Calculated properties

Task: estimate the r2SCAN+rVV10 with HSE06 band edges result for the Ru_i defect in 1T-hafnium disulfide (#164) (chemical potentials referenced to the elemental phases) (remark: a lower state may be missing; not checked against measurements).
Answer: formation energy with Fermi level in mid gap 0.23 eV and most stable charge with Fermi level in mid gap 2 e

Task: estimate the rev-vdW-DF2 with HSE06 band edges result for Br on O's site in rhombohedral LaAlO3 (R-3c) (with the pure elements as reservoirs) (remark: not converged with the cell's size; not checked against measurements).
Answer: formation energy with Fermi level in mid gap 6.89 eV and most stable charge with Fermi level in mid gap 1 e

Task: estimate the r2SCAN with HSE06 band edges result for the Ta_Si defect in zircon-type ZrSiO4 (chemical potentials referenced to the elemental phases) (remark: not converged with the cell's size; not checked against measurements).
Answer: formation energy with Fermi level in mid gap 1.56 eV and most stable charge with Fermi level in mid gap 1 e

Q: What does r2SCAN with HSE06 band edges give for the Er_Y defect in monoclinic YAl3N4 (#8) (ordered structure, atoms exchanged with the bulk elements) (remark: the guest's 4f shell is frozen; not checked against measurements)?
A: The formation energy with Fermi level in mid gap is -0.20 eV and the most stable charge with Fermi level in mid gap is 0.00 e.

Q: What does DFT-HSE06 give for Cl on S's site in zinc-blende ZnS (F-43m) (with the pure elements as reservoirs) (remark: not checked against measurements)?
A: The formation energy with Fermi level in mid gap is 0.20 eV, the most stable charge with Fermi level in mid gap is 1 e and the formation energy with Fermi level at valence band top (charge +1) is -1.49 eV.

Q: What does rev-vdW-DF2 with HSE06 band edges give for the Zr_Ge defect in triclinic ordered GeSe0.25S0.75 (#2) (ordered alloy, Wyckoff position 2i, coordination 2 S + 1 Se, d_avg = 2.48 Å, Δμ = 0 relative to the pure elements) (remark: not checked against measurements)?
A: The formation energy with Fermi level in mid gap is -1.31 eV and the most stable charge with Fermi level in mid gap is 1 e.

Q: What does r2SCAN with HSE06 band edges give for the Cl_i defect in cubic ordered In0.25Al0.75As (#215) (ordered structure, atoms exchanged with the bulk elements) (remark: a lower state may be missing; not checked against measurements)?
A: The formation energy with Fermi level in mid gap is 1.25 eV and the most stable charge with Fermi level in mid gap is -1 e.

Q: What does rev-vdW-DF2 with HSE06 band edges give for the Mn_Bi defect in rhombohedral bismuth telluride (#166) (chemical potentials referenced to the elemental phases) (remark: not checked against measurements)?
A: The formation energy with Fermi level in mid gap is 0.57 eV and the most stable charge with Fermi level in mid gap is -1 e.

Task: estimate the rev-vdW-DF2 with HSE06 band edges result for the Mn_Ba defect in tetragonal barium titanate (chemical potentials referenced to the elemental phases) (remark: the perfect host is probably unstable at 0 K; not checked against measurements).
Answer: formation energy with Fermi level in mid gap 3.85 eV and most stable charge with Fermi level in mid gap 1 e

Q: What does rev-vdW-DF2 with HSE06 band edges give for the Cd_Mo defect in hexagonal molybdenum ditelluride (chemical potentials referenced to the elemental phases) (remark: not checked against measurements)?
A: The formation energy with Fermi level in mid gap is 3.23 eV and the most stable charge with Fermi level in mid gap is 0.00 e.

Task: estimate the rev-vdW-DF2 with HSE06 band edges result for the Be_Ta defect in LiNbO3-type lithium tantalate (chemical potentials referenced to the elemental phases) (remark: not checked against measurements).
Answer: formation energy with Fermi level in mid gap 5.93 eV and most stable charge with Fermi level in mid gap -3 e

Q: What does DFT-HSE06 give for Re on Al's site in In3AlAs4 (P-43m) (an ordered alloy, with the pure elements as reservoirs) (remark: a hybrid suits this metal reservoir poorly; not checked against measurements)?
A: The formation energy with Fermi level in mid gap is 3.55 eV, the most stable charge with Fermi level in mid gap is 1 e, the formation energy with Fermi level at valence band top (charge +2) is 2.82 eV, the formation energy with Fermi level at valence band top (charge +1) is 3.03 eV and the formation energy with Fermi level at valence band top (charge 0) is 3.57 eV.

Task: estimate the DFT-HSE06 result for the Cd_Mg defect in cubic ordered Mg0.25Zn0.75Se (#215) (ordered structure, atoms exchanged with the bulk elements) (remark: not checked against measurements).
Answer: formation energy with Fermi level in mid gap 1.34 eV, most stable charge with Fermi level in mid gap 0.00 e and formation energy with Fermi level at valence band top (charge 0) 1.34 eV

Task: estimate the DFT-HSE06 result for the P_i defect in stibnite antimony trisulfide (chemical potentials referenced to the elemental phases) (remark: a lower state may be missing; not checked against measurements).
Answer: formation energy with Fermi level in mid gap 1.09 eV, most stable charge with Fermi level in mid gap 3 e, formation energy with Fermi level at valence band top (charge +3) -1.67 eV, formation energy with Fermi level at valence band top (charge +1) 0.29 eV, formation energy with Fermi level at valence band top (charge -1) 2.52 eV and formation energy with Fermi level at valence band top (charge -3) 5.73 eV

Q: What does rev-vdW-DF2 with HSE06 band edges give for the Be_Ga defect in zinc-blende gallium phosphide (chemical potentials referenced to the elemental phases) (remark: not checked against measurements)?
A: The formation energy with Fermi level in mid gap is -0.14 eV and the most stable charge with Fermi level in mid gap is -1 e.

Q: What does DFT-HSE06 give for interstitial Pt in zinc-blende ZnSe (F-43m) (with the pure elements as reservoirs) (remark: a lower state may be missing; a hybrid suits this metal reservoir poorly; not checked against measurements)?
A: The formation energy with Fermi level in mid gap is 2.03 eV, the most stable charge with Fermi level in mid gap is 0.00 e, the formation energy with Fermi level at valence band top (charge +2) is 1.07 eV, the formation energy with Fermi level at valence band top (charge +1) is 1.47 eV and the formation energy with Fermi level at valence band top (charge 0) is 2.03 eV.